First-principles data

Formula  Space group  Case  Method  Remark  Result
wurtzite AlN with 8.33% Zn and 8.33% Si on the cation sublattice  -  uniform switching path through layered-hexagonal, (0001) film, ε_biax = +2%, one quasirandom Al40Zn4Si4N48 cell  LDA  not checked against measurements  barrier height for polarization switching 281.7 meV per formula unit; end-point energy difference of the switching path (final minus initial) at fixed dopant arrangement 0.7 meV per formula unit; c-axis spontaneous polarization, half the polarization change on switching 127.9 μC cm⁻²
NH3-mediated Si–O bond hydrolysis in Si(OSiH3)F2–OSiH3 (SiO2 cluster model) in water  -  3 added explicit waters, c(etchant) = 1 mol/L, along the associative path  LC-ωPBE-D3(BJ)/SMD//B3LYP-D4  this method missed its lab check; the change with temperature is unreliable  log10(k_Eyring/s⁻¹) per bond at 80 °C with 1 mol/L etchant 4.1
the reaction CCN* → CN* + C* on Si-terminated Mo3Si(110)  -  -  harmonic transition-state theory on optB88-vdW//rev-vdW-DF2  the same calculation in rev-vdW-DF2 missed its lab check on barriers  log10 of the forward rate constant in s⁻¹ at 200 °C -3.0; log10 of the forward rate constant in s⁻¹ at 300 °C 0.0; log10 of the forward rate constant in s⁻¹ at 400 °C 2.1; lg(k_rev/s⁻¹) at 300 °C, site-normalised, unit coverages 8.3
isolated neutral B–Rb diatomic system  -  energies in the center-of-mass system, collision at zero impact parameter, lowest state found  scalar-relativistic ωB97M-V  not checked against measurements  closest-approach distance at 1000 eV 0.3689 Å; closest-approach distance at 3000 eV 0.221 Å
clean TiN(100)  -  reaction RuO4 → RuO3* + O* at a full inhibitor layer of acetylacetone (enol) (bound by Hacac → C5H7O2* + ½ H2; 3.4 per nm²), 1.78 nm² periodic slab, gas held at 10 Pa  transition-state theory on optB88-vdW//r2SCAN+rVV10  not checked against measurements; each molecule is taken to wait as the bound ion; from a constrained structure, not a true saddle; its electronic state is in doubt; the adsorbed precursor is ionized, so this holds only at about one per cell; the rate leaves out the wait in a deeper state, so may be far too fast; the top may be a constrained point on the way into the layer; with estimated vibrations  Arrhenius activation energy of the surface reaction starting from the adsorbed state at 250 °C 1.06 eV; common logarithm of the forward reaction rate coefficient (per second, from the adsorbed state) at 250 °C 1.8
the reaction Al(EtCp)* → Al* + (EtCp)* on Al/Co-terminated CoAl(110)  -  -  rev-vdW-DF2  this method puts whole depositions too far uphill  reaction energy E_rxn, non-interacting separate adsorbates 0.39 eV
initially bare Ge(100), with buckled dimers (p(2×2)), after adsorbing 9.4 O per nm²  -  1.28 nm² cell  r2SCAN+rVV10  a rebuilt layer, which a real surface needn't reach; this method missed its lab check on level shifts  E_VBM − E_vac of the slab -5.67 eV; LUMO level of the slab relative to vacuum -4.57 eV
gaseous SnMe3(NC4H8)⁻  -  doublet, anion of: trimethyl(pyrrolidino)tin  ωB97X-D3(BJ)  the ion is at best metastable  Sn Hirshfeld charge 0.27 e; least positive Hirshfeld (stockholder) charge on one coordinated methyl group -0.31 e; highest signed partial charge on one Me ligand (Hirshfeld partitioning) -0.25 e; Hirshfeld charge on the pyrrolidino ligand -0.46 e; Hirshfeld spin population on the Sn atom 0.49; minimum Hirshfeld spin population on a single methyl ligand 0.01
Mo3Al8  No. 12  -  LAK  not checked against measurements; it has a gap in HSE06, so may be no metal  total Fermi surface area, summed over both spins 0.623 Å⁻²; mean Fermi velocity vF 2.63 ×10⁵ m/s; DOS at EF 0.0296 states/(eV atom)
amorphous InGaZnO4  -  O atom (bonded to 1 In, 1 Ga and 1 Zn; 2.87 Å from the defect) at an O vacancy holding two H (charge 0; as two H on metals; the missing O was bonded to 2 In, 1 Ga and 1 Zn; nearest metals In at 2.1 Å, Zn at 2.2 Å, Ga at 2.3 Å, In at 2.6 Å and Zn at 3.0 Å)  r2SCAN  not checked against measurements; a learned potential made the glass; with the core hole its sign may differ  initial-state O 1s core-level shift (CLS) from the mean O binding energy in the defect-free film -0.39 eV; O 1s BE shift (initial state only, same atom, defective minus pristine) -0.11 eV
a single Cu adatom on two layers of pseudomorphic Ru on Ir(111)  -  -  transition-state theory on PBEsol with r2SCAN+rVV10's prefactor  not checked against measurements; the added element's arrangement is assumed  adatom hop rate per path along the easy diffusion direction at 25 °C 1.6e+10 s⁻¹; adatom hop rate per path along the easy diffusion direction at 100 °C 4.4e+10 s⁻¹
Ru  -  Ru-vacancy-assisted migration of Ru-site In, path: the lowest for long-range travel  PBEsol  a rival form or path lies close; this method missed its lab check  migration barrier at a hydrostatic volumetric strain of -1.5% 2.744 eV; migration barrier at a hydrostatic volumetric strain of +1.5% 2.574 eV; hopping barrier for (001) biaxial strain of -2% 2.804 eV; hopping barrier for (001) biaxial strain of +2% 2.440 eV; migration energy at -1% strain under uniaxial stress along [100], most favorable orientation 2.642 eV; migration energy at +1% strain under uniaxial stress along [100], most favorable orientation 2.587 eV